Computed values

At the an optimally tuned hybrid (PBE-based) level, CaBiO2Br [I4mm] shows a tuned short-range Fock exchange fraction α of 41.7 % and a second central moment of the Wannier function used in the tuning procedure of 2.21 Å².